Computed values

Task: estimate the RPA@r2SCAN result for Y2C (yttrium carbide) [P-3m1].
Answer: energy relative to the R-3m structure 36.70 meV/atom

Task: estimate the HSE12s result for SiP [P-3m1] (remark: doubtful: it includes the strain energy of another functional's geometry).
Answer: energy relative to the R-3m structure 3.09 meV/atom

Q: What does r2SCAN meta-GGA give for ordered Mg0.5Cd0.5O [R3m]?
A: The energy relative to the R-3m structure is 96.64 meV/atom.